Computed values

Formula, Case, Functional, Remark, Result
a free-standing (110) film of 6 cation layers cut from tetragonal (P42/nmc) ZrO2, "indexed on a 3.6 × 3.6 × 5.2 Å cell, with 2 NH3 taken up on each face per 26 Å² cell", r²SCAN+rVV10, not checked against measurements; it may have no barrier to the lower form; only metastable, ECoN in cation layer 1 from the surface (mean of both sides) 6.6; ECoN in cation layer 2 from the surface (mean of both sides) 6.4; ECoN in cation layer 3 from the surface (mean of both sides) 6.7
free-standing (100) slab of polar orthorhombic (Pca21) Hf0.5Zr0.5O2 with 6 cation layers, "spontaneous polarization along c, Hf/Zr/Hf/Zr plane sequence, top and bottom surfaces each with 1 HCl added per 26 Å²", r²SCAN+rVV10, not checked against measurements, ECoN in cation layer 1 (numbered from the positive face of the polarization) 6.1; ECoN in cation layer 2 (numbered from the positive face of the polarization) 6.5; ECoN in cation layer 3 (numbered from the positive face of the polarization) 6.7; ECoN in cation layer 4 (numbered from the positive face of the polarization) 6.7; ECoN in cation layer 5 (numbered from the positive face of the polarization) 6.5; ECoN in cation layer 6 (numbered from the positive face of the polarization) 6.0
"freestanding HfO2 membrane with (112) faces and 16 cation layers, derived from the tetragonal P42/nmc polymorph", "3.6 x 3.6 x 5.2 Å reference cell for hkl, uncovered surfaces, symmetry kept fixed", r²SCAN+rVV10, not checked against measurements; keeps its phase only while its symmetry is held, ECoN in cation layer 1 from the surface (mean of both sides) 5.2; ECoN in cation layer 2 from the surface (mean of both sides) 6.4; ECoN in cation layer 3 from the surface (mean of both sides) 6.5; ECoN in cation layer 4 from the surface (mean of both sides) 7.0; ECoN in cation layer 5 from the surface (mean of both sides) 6.9; ECoN in cation layer 6 from the surface (mean of both sides) 6.6
a free-standing (0001) film of 6 cation layers cut from wurtzite (P63mc) AlN, "2×2 cell, with 4 × (Cl⁻ added on the positive face and H⁺ added on the negative face) per 33 Å² cell", r²SCAN+rVV10, not checked against measurements, ECoN in cation layer 1 (numbered from the positive face of the polarization) 5.6; ECoN in cation layer 2 (numbered from the positive face of the polarization) 4.0; ECoN in cation layer 3 (numbered from the positive face of the polarization) 4.0; ECoN in cation layer 4 (numbered from the positive face of the polarization) 4.0; ECoN in cation layer 5 (numbered from the positive face of the polarization) 4.0; ECoN in cation layer 6 (numbered from the positive face of the polarization) 4.0